Ba2Mg4InGa3 in P-4m2; LDA; DOS near E$_{F}$ (about ±0.4 eV) 0.643 states/eV per atom
LaSc$_{5}$Rh$_{4}$ in P4/mmm, No. 123, (101) face, slab thickness = 12.6 Å; PBEsol (remark: doubtful); DOS near E$_{F}$ (about ±0.2 eV) 0.692 states/eV per atom
Ti$_{11}$PbAu$_{4}$ in Cc, No. 9, pair in the middle configuration; r2SCAN; shortest Pb···Pb pair distance d$_{min}$ 4.824 angstrom
HfAuAl in P-62m, (10-10) surface, 17.5 Å film; AM05; work function Φ 3.6 eV
rock-salt SrS, (001) face, slab thickness = 12.0 Å; HSE06; valence band maximum below the vacuum level 5.2 eV
Fe$_{5}$Al$_{2}$ in R$\bar{3}$m, No. 166, V$_\text{Fe}^{0}$ (site 2 of 3), 28-site supercell; r2SCAN; DOS near E$_{F}$ (about ±0.4 eV) 0.574 states/eV per atom; degree of spin polarisation around E$_{F}$ -38.89 %; total spin magnetic moment of the cell 47.05 μ_B; highest spin moment of any atom 2.812 μ_B
Sn$_{2}$GeSi$_{3}$N$_{8}$ in Cm, No. 8, O$_\text{N}$ (site 1 of 6), site fraction 1/16; PBEsol+D3(BJ) (remark: doubtful: it includes the strain energy of another functional's geometry); energy of substitution -0.9 eV
InB2P2As in P3m1, (11-20) surface, 7.0 Å film; HSE06 (remark: doubtful: it includes the strain energy of another functional's geometry); specific surface energy 0.4 J/m^2
HgZn5S4Te2 in R3, Cl substituting for S (site 1 of 2), 1 in 8; HSE06 (remark: doubtful); computed largest energy gap near the Fermi level 0.662 eV
Mn$_{3}$Ru$_{2}$CoAs$_{3}$ in Amm2, No. 38; r2SCAN; enthalpy of formation -0.4 eV per atom
MgYAgCu in F$\bar{4}$3m, No. 216, V$_\text{Ag}^{0}$, 32-site supercell; r²SCAN+SOC; DOS near E$_{F}$ (about ±0.4 eV) 0.637 states/eV per atom
Sr$_{2}$IrO$_{3}$, (100)-oriented film, roughly 7 angstroms thick, using the ordered phase's crystallographic axes, outermost iridium atoms replaced by cobalt; PBEsol; mean nearest-neighbour distance 2.084 angstrom; thickness excluding van der Waals radii 5.412 angstrom; nearest-neighbour separation between a substitutional atom and the host film 1.894 angstrom
TiOsRuSi in F$\bar{4}$3m, No. 216; PET-OMAD-S (machine-learned potential); volume per atom 13 Å3/atom
monoclinic Cu4Cd2Ge2SeSTe6 in Cm; MACE-MPA-0 (machine-learned potential); enthalpy of formation -0.2 eV per atom
Ag2SnTe3 in Fdd2, Zn substituting for Ag (site 1 of 3), 1 in 8; r2SCAN; a-axis lattice constant 9.166 angstrom; b-axis lattice constant 27.36 angstrom; cell length c 12.86 angstrom; average distance from the dopant site to its 4 nearest neighbors 2.693 angstrom; ΔV/V (per-atom volumes) -0.011 %
In$_{2}$PAs in Pmc2$_{1}$, No. 26, (010) face, slab thickness = 14.6 Å; HLE17; valence band maximum below the vacuum level 6.1 eV
MgH4O2I2 in C2/m, S substituting for I, 1 in 6; r²SCAN+D3(BJ); computed largest energy gap near the Fermi level 3.361 eV; computed energy gap between occupied and unoccupied states 0.859 eV
Ru$_{3}$CuAl$_{6}$ in Amm2, No. 38; PBEsol; Debye temperature Θ$_{D}$ from the average sound velocity 502.3 K
NiAu$_{2}$In in P4/mmm, No. 123, Pt$_\text{Au}$, site fraction 1/16; PBEsol; energy of substitution -0.5 eV
SrNi4Sn2, (101) film, about 8 Å thick; HISS; work function Φ 3.7 eV
NaPdTl2F6 in I4/mmm, (100) surface, 8.9 Å film; r2SCAN; specific surface energy 0.4 J/m^2
Ga$_{7}$AlN$_{6}$P$_{2}$ in Cm, No. 8, C$_\text{P}$ (next to 1 Al and 3 Ga), site fraction 1/4; HSE06; energy of substitution 1.4 eV
Cs$_{2}$NiCl$_{5}$ in I4mm, No. 107, V$_\text{Cl}^{0}$ (site 2 of 2), 32-atom supercell, elemental reference states; r²SCAN+rVV10; E$_{form}$ 0.9 eV
LaPdZnGa$_{2}$ in I$\bar{4}$m2, No. 119; HSE06; DOS near E$_{F}$ (about ±0.2 eV) 0.506 states/eV per atom